HfPt9In2 (P4/mmm) by r2SCAN → mean atoms-in-molecules (AIM) charge on Hf 2.01 e, mean atoms-in-molecules (AIM) charge on Pt -0.47 e, mean atoms-in-molecules (AIM) charge on In 1.12 e
Ca3Co2O6 (No. 15) by r²SCAN+U → mean atoms-in-molecules (AIM) charge on Ca 1.58 e, mean atoms-in-molecules (AIM) charge on Co 1.43 e, mean atoms-in-molecules (AIM) charge on O -1.27 e